Within DFT-r2SCAN, RaPbTeO$_{6}$ [P312] is found to have a Te 5p orbital occupancy per atom of 1.2, an occupied Te 5p band center relative to the valence band maximum of -4.57 eV, an O 2p orbital occupancy per atom of 5.0 and an occupied O 2p band center relative to the valence band maximum of -1.84 eV.
Within r2SCAN+rVV10, SnAs$_{4}$Se$_{7}$ [P$\bar{3}$m1] is found to have a calculated smallest direct gap including spin–orbit coupling (SOC) of 0.40 eV.
Within r2SCAN+U, TlSrUCl6 [P-31c] is found to have a magnetic moment per atom of 0.33 Bohr magnetons per atom.
Within r2SCAN+rVV10, PaHBr$_{2}$ [R3m] is found to have a R(450 nm) of 12 %, a R(550 nm) of 8 %, a R(633 nm) of 9 % and a R(650 nm) of 9 %.